DFT results

Mg2SnSiN4 (space group I-4, No. 82), uniaxially strained by +0.8% along [001] / PBE / cell length a 4.728 Å / cell length c 8.959 Å / density ρ 4.170 g/cm3 / average nearest-neighbour interatomic distance 1.899 Å / shortest Mg–X distance (X in the first shell) 2.091 Å / maximum first-shell bond length around magnesium 2.132 Å
La2TaNbO8 (lanthanum tantalum niobium oxide) (space group P2, No. 3), uniaxially strained by +1% along [001] / PBEsol / cell length a 5.277 Å / unit-cell edge length b 5.644 Å / cell length c 5.511 Å / density ρ 6.928 g/cm3 / average nearest-neighbour interatomic distance 2.002 Å / shortest Nb–X distance (X in the first shell) 1.854 Å
Lu2FeCoC2 (space group Pmmm), +1.2% biaxial strain in the (100) plane / PBEsol / cell length a 3.529 Å / unit-cell edge length b 3.646 Å / cell length c 6.577 Å / density ρ 9.589 g/cm3 / average nearest-neighbour interatomic distance 2.002 Å / shortest Fe–X distance (X in the first shell) 1.823 Å
InGa3N3Sb (space group Pmm2, No. 25), uniaxially strained by +1.6% along [100] / PBE / cell length a 3.315 Å / unit-cell edge length b 7.877 Å / cell length c 4.951 Å / density ρ 6.265 g/cm3 / average nearest-neighbour interatomic distance 2.138 Å / shortest Sb–X distance (X in the first shell) 2.732 Å
In3GaPSb3 (space group Pmm2, No. 25) / PBEsol / cell length a 4.421 Å / unit-cell edge length b 4.427 Å / cell length c 12.52 Å / density ρ 5.490 g/cm3 / average nearest-neighbour interatomic distance 2.671 Å / shortest P–X distance (X in the first shell) 2.606 Å
HfSn3O8 (hafnium tin oxide) (space group I-42m, No. 121) / r2SCAN / cell length a 5.042 Å / cell length c 10.71 Å / density ρ 8.080 g/cm3 / average nearest-neighbour interatomic distance 2.016 Å / shortest Sn–X distance (X in the first shell) 1.978 Å / maximum first-shell bond length around tin 2.037 Å
SnS2 (tin disulfide) (space group Fd-3m, No. 227) / PBE / cell length a 10.54 Å / density ρ 4.144 g/cm3 / average nearest-neighbour interatomic distance 2.602 Å; vs measured: SnS2 (berndtite, P-3m1): density = 4.5 g/cm³ (synthetic)
WMoSeTe2S (space group P3m1), +1% biaxial strain in the (0001) plane / rev-vdW-DF2 / cell length a 3.417 Å / cell length c 13.26 Å / density ρ 8.005 g/cm3 / average nearest-neighbour interatomic distance 2.580 Å / shortest Se–X distance (X in the first shell) 2.559 Å / maximum first-shell bond length around selenium 2.559 Å